With HSE06 hybrid DFT, we obtain for orthorhombic Dy2S2ICl (Pmm2, #25) (remark: 4f levels left out) a calculated band gap Eg of 3.5 eV.

With r2SCAN meta-GGA, we obtain for tetragonal LaCuCmO4 (I4mm, #107) a calculated band gap Eg of 0.0 eV.

Calculations on orthorhombic Al5GaZr2 (Pbam, #55) with r2SCAN meta-GGA yield a calculated band gap Eg of 0.0 eV.

Calculations on rhombohedral Sn2BaI6 (R-3m, #166) with HSE06 hybrid DFT yield a calculated band gap Eg of 2.3 eV.

With r2SCAN meta-GGA, we obtain for Cu5Au6Ga (P2/m) a calculated band gap Eg of 0.0 eV.

With r2SCAN meta-GGA, we obtain for orthorhombic Cu2Pd3Sr3 (Cmcm, #63) a calculated band gap Eg of 0.0 eV.

Calculations on tetragonal RuSc2Ge2 (P4/mbm, #127) with HSE06 hybrid DFT yield a calculated band gap Eg of 0.0 eV.

Calculations on orthorhombic AlNiSi (Pnma, #62) with r2SCAN meta-GGA yield a calculated band gap Eg of 0.0 eV.

Calculations on triclinic SrNa3B5O10 (P-1, #2) with HSE06 hybrid DFT yield a calculated band gap Eg of 6.4 eV.

Calculations on trigonal Ti2RhSr3O9 (P-3m1, #164) with HSE06 hybrid DFT yield a calculated band gap Eg of 0.5 eV.

Calculations on La5V3O7Se6 (Pmmn) with HSE06 hybrid DFT yield a calculated band gap Eg of 0.6 eV.

With HSE06 hybrid DFT, we obtain for cubic Ru2MnAs (Fm-3m, #225) a calculated band gap Eg of 0.0 eV.

Calculations on triclinic UAlRbS4 (P-1, #2) with HSE06 hybrid DFT yield a calculated band gap Eg of 2.3 eV.

Calculations on LiAgNpCl6 (P-31c) with HSE06 hybrid DFT yield a calculated band gap Eg of 3.1 eV.

Calculations on monoclinic TlAsF4 (C2, #5) with r2SCAN meta-GGA yield a calculated band gap Eg of 4.8 eV.

Calculations on monoclinic Ni4Ti2ZrP4 (Pm, #6) with HSE06 hybrid DFT yield a calculated band gap Eg of 0.0 eV.